Relaxed structures from a DFT study of interstitial H near the interface of Al2SiO5 on GaN(0001)

They can include metastable forms and reference structures, such as a clean host or a free molecule. Learned potentials proposed many of the starting structures, and made any amorphous part.

A periodic cell (Al60Ga150H9N150O152Si30, net moment 1 μB), relaxed in HSE06:
551
Lattice="11.037 11.47 0 -11.92 11.47 0 0.5053 -0.5656 23.5528" pbc="T T T"
N 0.993 10.141 0.05
N -8.333 12.389 0.038
N 3.144 12.395 0.04
N 0.462 1.662 0.066
N 2.69 3.938 0.08
N -3.405 5.553 0.085
N -1.202 7.847 0.072
N -4.246 8.604 0.058
N 7.238 8.606 0.055
N -10.486 10.137 0.053
N -2.101 10.872 0.084
N 9.378 10.872 0.085
N 0.025 13.135 0.066
N 2.254 15.434 0.098
N -3.841 17.021 0.085
N -1.638 19.317 0.076
Ga 3.636 7.529 0.526
Ga -3.464 12.197 0.497
Ga 8.015 12.197 0.499
Ga -6.538 12.966 0.498
Ga 4.942 12.965 0.5
Ga -4.349 15.202 0.548
Ga 3.194 19.005 0.542
Ga 1.432 5.301 0.632
Ga -1.605 6.007 0.621
Ga -4.787 6.824 0.632
Ga -5.633 9.834 0.568
Ga 5.848 9.833 0.567
Ga -8.663 10.554 0.601
Ga 2.816 10.556 0.599
Ga -1.236 14.473 0.65
Ga 7.13 15.203 0.55
Ga -7.417 15.987 0.575
Ga 4.067 15.985 0.587
Ga 0.978 16.769 0.638
Ga -2.045 17.476 0.623
Ga -5.217 18.296 0.63
Ga -0.794 3.005 0.651
Ga 0.579 8.337 0.656
Ga -2.546 9.082 0.729
Ga -11.815 11.38 0.724
Ga -0.335 11.382 0.722
Ga -9.682 13.652 0.693
Ga 1.8 13.663 0.697
Ga 0.144 19.802 0.665
Ga -2.984 20.554 0.73
H 3.148 5.875 1.455
N -3.882 3.74 2.519
N -7.865 7.562 2.538
N -5.633 9.881 2.533
N 5.849 9.885 2.533
N -3.451 12.159 2.481
N 8.028 12.159 2.482
N -6.524 12.914 2.48
N 4.954 12.917 2.482
N -4.321 15.209 2.517
N -0.795 2.977 2.597
N 1.407 5.289 2.609
N -1.659 6.04 2.578
N -4.76 6.81 2.588
N 3.622 7.582 2.562
N 0.561 8.333 2.591
N -2.533 9.1 2.644
N -8.723 10.618 2.562
N 2.756 10.623 2.561
N -11.826 11.379 2.641
N -0.347 11.379 2.639
N -9.63 13.66 2.619
N 1.848 13.664 2.62
N -1.231 14.45 2.596
N -7.404 15.963 2.565
N 4.067 15.969 2.558
N 0.985 16.766 2.588
N -2.095 17.51 2.578
N -5.196 18.28 2.587
N 0.119 19.804 2.597
N -2.974 20.571 2.645
Ga -2.573 2.467 3.176
Ga 2.748 3.992 3.203
Ga -0.354 4.762 3.225
Ga -3.439 5.526 3.185
Ga -6.536 6.289 3.175
Ga 4.951 6.29 3.184
Ga 1.879 7.066 3.245
Ga -1.206 7.817 3.235
Ga -4.325 8.593 3.208
Ga 7.155 8.595 3.209
Ga -7.4 9.34 3.18
Ga 4.085 9.36 3.19
Ga -10.476 10.116 3.24
Ga 1.003 10.116 3.238
Ga -2.13 10.899 3.227
Ga 9.348 10.899 3.228
Ga -5.206 11.656 3.17
Ga 6.274 11.661 3.172
Ga -8.276 12.394 3.199
Ga 3.202 12.399 3.199
Ga -3.01 13.937 3.175
Ga -6.081 14.692 3.167
Ga 5.39 14.699 3.165
Ga 2.308 15.469 3.198
Ga -0.778 16.237 3.217
Ga -3.875 16.994 3.185
Ga 1.442 18.533 3.237
Ga -1.647 19.287 3.236
Ga 0.526 1.701 3.253
Ga 0.085 13.171 3.253
N -2.556 2.463 5.133
N -3.433 5.525 5.143
N -6.533 6.291 5.134
N 4.948 6.29 5.139
N -7.407 9.351 5.144
N -5.2 11.653 5.133
N 6.279 11.654 5.134
N -2.996 13.934 5.132
N -6.085 14.699 5.126
N 5.392 14.701 5.124
N -3.872 16.994 5.143
N 0.537 1.696 5.199
N 2.743 3.988 5.16
N -0.34 4.758 5.169
N 1.868 7.064 5.187
N -1.211 7.83 5.181
N -4.322 8.594 5.16
N 7.156 8.595 5.161
N 4.073 9.357 5.152
N -10.49 10.122 5.187
N 0.989 10.122 5.186
N -2.115 10.892 5.172
N 9.364 10.892 5.173
N -8.288 12.401 5.158
N 3.19 12.403 5.158
N 0.096 13.166 5.197
N 2.302 15.46 5.156
N -0.776 16.229 5.162
N 1.427 18.533 5.182
N -1.652 19.3 5.182
Ga 0.094 -0.089 5.83
Ga 2.311 2.208 5.812
Ga -0.794 2.976 5.79
Ga -3.882 3.737 5.766
Ga 4.511 4.509 5.772
Ga 1.43 5.271 5.795
Ga -1.664 6.038 5.779
Ga -4.772 6.801 5.767
Ga 6.71 6.801 5.77
Ga -7.835 7.568 5.796
Ga 3.644 7.57 5.797
Ga 0.554 8.344 5.83
Ga -2.555 9.1 5.794
Ga 8.924 9.1 5.796
Ga -5.65 9.867 5.788
Ga 5.831 9.869 5.792
Ga -8.723 10.619 5.82
Ga 2.754 10.622 5.823
Ga -0.347 11.381 5.829
Ga -3.438 12.161 5.793
Ga 8.04 12.161 5.795
Ga -6.528 12.924 5.779
Ga 4.95 12.926 5.779
Ga 1.87 13.68 5.811
Ga -1.233 14.448 5.787
Ga -4.322 15.207 5.767
Ga 4.069 15.98 5.771
Ga 0.991 16.742 5.795
Ga -2.102 17.507 5.777
Ga 0.114 19.813 5.827
N -0.785 2.977 7.739
N -3.88 3.734 7.72
N 4.502 4.511 7.725
N 1.434 5.275 7.742
N -1.65 6.04 7.721
N -4.776 6.798 7.718
N 6.704 6.799 7.72
N -7.835 7.564 7.742
N 3.644 7.565 7.742
N -2.55 9.096 7.748
N 8.928 9.095 7.749
N -5.655 9.87 7.742
N 5.825 9.871 7.745
N -3.426 12.159 7.742
N 8.053 12.159 7.744
N -6.539 12.932 7.726
N 4.939 12.933 7.727
N -1.225 14.448 7.737
N -4.32 15.204 7.72
N 4.06 15.982 7.724
N 0.993 16.745 7.741
N -2.09 17.509 7.719
N 0.087 -0.095 7.795
N 2.304 2.204 7.781
N 0.566 8.359 7.781
N -8.732 10.616 7.784
N 2.746 10.617 7.786
N -0.355 11.376 7.794
N 1.863 13.675 7.78
N 0.125 19.829 7.779
Ga -3.43 5.534 8.306
Ga -5.206 11.667 8.343
Ga 6.273 11.668 8.345
Ga -3.87 17.004 8.305
Ga 0.522 1.697 8.392
Ga -2.545 2.475 8.373
Ga 2.751 4.005 8.389
Ga -0.328 4.76 8.354
Ga -6.536 6.281 8.398
Ga 4.943 6.281 8.398
Ga 1.888 7.058 8.386
Ga -1.207 7.825 8.361
Ga -4.327 8.581 8.358
Ga 7.153 8.581 8.36
Ga -7.41 9.328 8.425
Ga 4.068 9.329 8.426
Ga -2.131 10.869 8.421
Ga 9.347 10.869 8.422
Ga -8.28 12.393 8.408
Ga 3.198 12.394 8.409
Ga 0.081 13.168 8.39
Ga -2.986 13.945 8.372
Ga -6.099 14.718 8.36
Ga 5.379 14.719 8.36
Ga 2.31 15.476 8.389
Ga -0.769 16.23 8.354
Ga 1.446 18.529 8.386
Ga -1.648 19.295 8.36
Ga -10.49 10.139 8.469
Ga 0.988 10.139 8.47
N -3.407 5.546 10.231
N -3.847 17.016 10.231
N -2.531 2.492 10.333
N -0.313 4.755 10.305
N 1.893 7.054 10.318
N -1.173 7.812 10.297
N -4.339 8.568 10.297
N 7.14 8.569 10.299
N -5.211 11.697 10.267
N 6.267 11.698 10.268
N -2.971 13.962 10.332
N -6.106 14.736 10.307
N 5.372 14.736 10.307
N -0.754 16.225 10.304
N 1.452 18.524 10.318
N -1.614 19.282 10.296
N 0.503 1.694 10.355
N 2.738 4.005 10.358
N -6.541 6.258 10.356
N 4.938 6.258 10.356
N -7.41 9.299 10.378
N 4.068 9.298 10.378
N -2.171 10.86 10.4
N 9.307 10.86 10.401
N -8.282 12.387 10.378
N 3.197 12.387 10.378
N 0.062 13.164 10.354
N 2.297 15.475 10.358
N -10.502 10.172 10.483
N 0.976 10.172 10.484
Ga -1.649 6.039 10.847
Ga -2.09 17.509 10.846
Ga 2.287 2.205 10.883
Ga -3.882 3.794 10.851
Ga -4.761 6.777 10.883
Ga 6.718 6.777 10.883
Ga 0.58 8.323 10.939
Ga -5.636 9.884 10.894
Ga 5.842 9.884 10.896
Ga -6.517 12.938 10.935
Ga 4.961 12.939 10.936
Ga 1.845 13.675 10.883
Ga -4.323 15.264 10.85
Ga 0.138 19.793 10.939
Ga -0.779 3.007 10.973
Ga 4.497 4.506 11.039
Ga 1.43 5.301 10.954
Ga -2.571 9.019 10.994
Ga 8.908 9.019 10.995
Ga -0.436 11.409 11.042
Ga 11.042 11.409 11.043
Ga -3.482 12.187 10.957
Ga 7.996 12.187 10.959
Ga -1.22 14.477 10.972
Ga 4.055 15.977 11.04
Ga 0.989 16.771 10.954
Ga -7.844 7.521 11.105
Ga 3.635 7.52 11.105
Ga -8.666 10.593 11.108
Ga 2.813 10.593 11.108
H -2.458 8.658 12.48
H -2.896 20.127 12.48
O -5.474 10.341 12.606
O 6.005 10.342 12.607
O 2.233 2.091 12.745
O -3.907 3.831 12.699
O -1.686 5.672 12.691
O -4.63 6.408 12.67
O 0.957 8.186 12.748
O 1.791 13.563 12.744
O -4.348 15.3 12.698
O -2.127 17.142 12.69
O -5.071 17.877 12.669
O 0.514 19.657 12.749
O -3.577 12.559 12.825
O 7.901 12.559 12.827
O -6.466 13.294 12.795
O 5.012 13.295 12.796
O -0.396 0.382 12.895
O -0.373 3.161 12.879
O 4.157 4.161 12.911
O 1.179 5.456 12.855
O 3.558 7.072 12.881
O -8.188 10.458 12.878
O 3.291 10.455 12.878
O -0.837 11.853 12.895
O -0.814 14.632 12.878
O 3.715 15.632 12.912
O 0.738 16.926 12.855
O 3.116 18.543 12.882
Al -4.809 13.736 13.412
Al 6.668 13.736 13.414
Al 0.614 1.78 13.511
Al -0.343 4.835 13.484
Al -3.283 5.431 13.498
Al 0.173 13.251 13.511
Al -0.784 16.305 13.483
Al -3.724 16.901 13.497
Al -8.056 13.712 13.599
Al 3.422 13.713 13.6
Al 2.151 6.65 13.784
Al 1.71 18.121 13.784
Al -2.418 11.661 13.876
Al 9.06 11.661 13.877
O -3.336 10.097 13.998
O 8.143 10.097 13.999
Si -5.021 10.078 14.089
Si 6.458 10.078 14.09
Si 0.553 8.817 14.178
Si 0.112 20.288 14.179
Al -5.118 7.043 14.272
Al 6.361 7.043 14.271
Si 4.279 4.766 14.44
O -10.14 10.197 14.447
O 1.338 10.196 14.446
Si -8.611 10.803 14.376
Si 2.868 10.802 14.375
Si 3.837 16.236 14.441
O -0.982 8.883 14.467
O -1.423 20.353 14.471
O -3.346 7.038 14.607
O -5.524 8.648 14.615
O 5.955 8.647 14.615
O -8.466 12.371 14.647
O 3.011 12.37 14.644
O -3.787 18.507 14.605
O 5.559 5.604 14.829
Al -2.642 8.638 14.837
Al 8.837 8.636 14.837
O 5.118 17.074 14.829
O -2.714 4.487 14.87
O -3.152 15.956 14.869
O 2.953 5.509 15.095
O 1.156 7.534 15.069
O -4.801 13.872 15.084
O 6.675 13.875 15.086
O -7.823 14.723 15.13
O 3.654 14.724 15.131
O 2.512 16.981 15.097
O 0.715 19.005 15.07
O 0.782 1.717 15.184
O -5.435 11.181 15.159
O 6.044 11.181 15.16
O 0.341 13.19 15.183
O -0.283 5.251 15.26
O -0.722 16.722 15.26
O -2.199 12.23 15.454
O 9.276 12.23 15.456
O -7.919 10.287 15.833
O 3.559 10.288 15.832
Si -1.709 4.761 16.025
Si -2.148 16.232 16.024
Al 0.106 6.758 16.428
O -2.86 9.244 16.404
O 8.616 9.237 16.406
Al -0.334 18.23 16.429
Al 1.084 0.841 16.575
Al -6.3 11.093 16.644
Al 5.178 11.096 16.643
Al 0.642 12.31 16.573
Si -5.234 13.907 16.579
Si 6.241 13.908 16.581
Al -8.269 13.867 16.737
Al 3.206 13.872 16.741
O -1.372 3.373 16.847
O -6.598 12.987 16.836
O 4.877 12.989 16.837
O -1.811 14.846 16.848
O -10.693 10.595 16.883
O 0.785 10.595 16.881
O 1.766 3.514 16.961
Al 2.778 5.039 16.96
O -1.775 6.114 16.955
Al -2.421 12.825 17.004
Al 9.054 12.826 17.005
O 1.329 14.985 16.962
Al 2.339 16.513 16.962
O -2.215 17.586 16.952
O -5.317 15.356 17.225
O 6.161 15.355 17.231
O -9.212 12.459 17.301
O 2.265 12.46 17.3
O 1.472 6.187 17.413
O -0.304 8.163 17.382
Al -8.812 10.642 17.383
Al 2.667 10.643 17.382
O 1.029 17.657 17.415
O -0.745 19.634 17.385
O -4.13 13.086 17.534
O 7.344 13.084 17.535
Al 0.23 3.246 17.69
O 4.007 3.881 17.742
O 3.897 6.606 17.696
O 6.717 6.775 17.747
Al -0.208 14.717 17.69
O 3.566 15.354 17.744
O 3.454 18.078 17.699
O -4.764 6.771 17.753
Si -3.325 9.701 17.823
Si 8.153 9.7 17.823
O -4.936 10.134 17.765
O 6.543 10.134 17.765
O -0.169 1.393 17.873
O -0.609 12.864 17.872
Si 0.407 9.431 17.963
Si -0.034 20.902 17.966
Al -3.04 6.73 18.23
O -9.443 9.057 18.187
O 2.036 9.056 18.183
O -7.256 10.8 18.204
O 4.222 10.801 18.204
O -2.542 11.189 18.224
O 8.936 11.187 18.222
Al -3.48 18.203 18.225
Al 2.419 7.324 18.446
Si -6.157 6.893 18.532
Si 5.324 6.894 18.526
Al 1.977 18.795 18.451
Al -6.363 15.546 18.596
Al 5.114 15.549 18.601
O -3.021 8.443 18.804
O 8.458 8.443 18.808
O -0.163 4.098 19.148
O -0.6 15.569 19.148
Al -6.031 10.056 19.214
Al 5.448 10.056 19.212
O -0.223 10.2 19.198
Al -1.161 11.622 19.246
Al 10.315 11.622 19.246
O -0.665 21.672 19.201
O -2.638 5.31 19.274
O -6.506 8.301 19.275
O 4.971 8.301 19.271
O -3.075 16.783 19.27
Al -4.377 13.198 19.394
Al 7.098 13.201 19.396
O -2.315 2.544 19.461
O -2.753 14.016 19.463
O 5.379 5.579 19.551
O -5.72 14.284 19.641
O 5.753 14.285 19.648
O 4.93 17.05 19.559
Si -1.708 4.087 19.662
Si -2.147 15.559 19.659
O 2.068 6.96 20.049
O -4.823 11.548 19.975
O 6.659 11.55 19.977
O 1.629 18.429 20.054
O -0.792 0.899 20.899
O -1.229 12.373 20.898
O -6.131 10.019 21.078
O 5.351 10.018 21.076
O 1.414 2.569 21.316
O -1.345 3.811 21.289
O 2.32 4.73 21.322
O -2.094 7.311 21.314
O 6.355 7.495 21.349
O -10.178 11.097 21.318
O 1.3 11.094 21.314
O -4.255 13.448 21.346
O 7.221 13.451 21.349
O 0.979 14.039 21.325
O -1.782 15.287 21.287
O 1.882 16.197 21.326
O -2.527 18.772 21.317
O -5.133 7.492 21.362
O -8.556 9.038 21.38
O 2.925 9.039 21.376
O -3.449 9.844 21.353
O 8.035 9.845 21.353
O -7.309 14.103 21.412
O 4.167 14.09 21.425
Al -2.041 2.143 21.532
Al -5.82 5.873 21.518
Al 5.674 5.873 21.502
O 0.27 6.023 21.47
Si 2.417 6.362 21.495
O 4.054 6.677 21.504
Al -6.875 8.435 21.543
Al 4.608 8.434 21.537
O 0.232 8.645 21.468
Si -4.728 10.795 21.481
Si 6.754 10.794 21.481
Al -2.48 13.616 21.529
Si -5.677 14.408 21.512
Si 5.797 14.406 21.52
O -5.217 15.948 21.498
O 6.245 15.949 21.51
O -0.14 17.503 21.491
Si 1.965 17.827 21.504
O 3.602 18.15 21.515
O -0.21 20.12 21.468
Al 0.463 4.237 21.595
Al 0.026 15.704 21.596
Al -3.557 8.132 21.715
Al 7.93 8.132 21.71
Al 0.828 0.992 21.763
Al 3.046 3.205 21.791
Si -9.961 9.592 21.832
Si 1.518 9.589 21.828
Al 0.391 12.461 21.763
Al 2.609 14.679 21.807
Si -0.609 7.314 21.868
Si -1.043 18.788 21.875
H -2.939 5.001 22.62
H -1.591 10.224 22.62
H 9.889 10.227 22.622
H -7.882 11.823 22.573
H 3.597 11.832 22.575
H -3.376 16.47 22.62
N 2.296 6.546 23.345
N -4.745 11.127 23.255
N 6.734 11.126 23.254
N -2.012 1.933 23.431
N -2.453 13.403 23.428
N -5.606 14.161 23.419
N 5.873 14.16 23.424
N 1.872 17.994 23.381
N 0.217 4.175 23.531
N -6.007 5.715 23.541
N 5.496 5.719 23.516
N -6.851 8.739 23.505
N 4.629 8.739 23.503
N -0.228 15.642 23.529
